Calculated properties

With DFT-r2SCAN, we obtain for the Ti2CdN (10-12) surface [P63/mmc, hexagonal] a work function φ of 3.58 eV.